Within r2SCAN shifted to the HSE06 gap, Li4SnOsO6 (lithium tin osmium oxide) (C2) is found to have a long-wavelength index of refraction of 2.24, an ε_∞ of 5.07, a refractive index at 589 nm of 2.11, a Δn(λ → ∞) of 0.528, a birefringence (λ = 589 nm) of 0.937 and an absorption threshold for vertical transitions at α = 1 μm⁻¹ of 1.84 eV.

Within r2SCAN+SOC, Mg2MnBr6 (magnesium manganese bromide) (P-31m) is found to have a manganese orbital moment m_orb for S ∥ c of 0.013 μB and a Mn orbital moment for magnetization along [1 −1 0] of 0.013 μB.

Within DFT (r2SCAN), Sr2PtZn3Al4 (P-4m2) is found to have an elastic anisotropy index Aᵁ of 0.49.

Within DFT (r2SCAN), RbIrSbO6 (P312) is found to have a magnetization M of 0.00 μ_B/atom.

A neutral Zr vacancy defect (Vac_Zr) in ZrCr5P3 (zirconium chromium phosphide) (P21/m) (μ_Zr at the Zr-rich limit) was studied in DFT (r2SCAN) (remark: ends as Cr on Zr's site beside a vacancy of Cr), where its formation enthalpy equals 3.27 eV.

Be2(BO3)F (R-3c) (T = 600 K) was studied in DFT (r2SCAN), where its a-axis phonon thermal conductivity κ_ph equals 7.5 W m⁻¹ K⁻¹, its b-direction phonon thermal conductivity k_ph equals 7.5 W m⁻¹ K⁻¹ and its κ_L along c equals 5.9 W m⁻¹ K⁻¹.

intermetallic Fe5Ga (Cmmm) was studied in r2SCAN+SOC, where its magnetocrystalline anisotropy K equals 0.026 MJ/m³ and its MCA energy equals 0.0023 meV per magnetic atom.

Within DFT (r2SCAN), Na3Li2IrO6 (C2/m) is found to have a density of states at the Fermi level with spin-orbit coupling of 0.29 per eV per atom.

RbEuSb (rubidium europium antimonide) (P4/nmm) was studied in r2SCAN+SOC, where its antimony orbital moment m_orb for S ∥ c equals 0.004 μB, its Eu orbital moment for magnetization along [110] equals -0.057 μB and its Sb orbital moment for magnetization along [110] equals 0.005 μB.

Within hybrid DFT (HSE06), N substituting for Se (N_Se) in GeAsSe (C2/m) is found to have a (0/-) acceptor level above the valence band of 0.39 eV and a (0/-) acceptor level below the conduction band of 0.70 eV.

Within r2SCAN+SOC, intermetallic ScMnAl (Amm2) is found to have a magnetocrystalline anisotropy K of 0.13 MJ/m³, a MCA energy of 0.043 meV per magnetic atom, a magnetocrystalline anisotropy field μ₀H_A of 1.0 T and a κ (magnetic hardness) of 1.28.

LaTe2S (Cmcm) was studied in r2SCAN+rVV10, where its T_vis of a 10 nm film equals 52 %.